Formula & Case & Method & Remark & Minimum V–O interatomic distance in charge state +1 [angstrom] & Distance of the V atom from the lattice site, charge +1 [angstrom] & Minimum V–O interatomic distance in charge state 0 [angstrom] & Distance of the V atom from the lattice site, charge 0 [angstrom] & Minimum V–O interatomic distance in charge state -1 [angstrom] & Distance of the V atom from the lattice site, charge -1 [angstrom] \\
\hline
tetragonal BTO & vanadium substitutional on Ti & r2SCAN meta-GGA & the perfect host is probably unstable at 0 K & 1.74 & 0.06 & 1.74 & 0.01 & 1.94 & 0.06 \\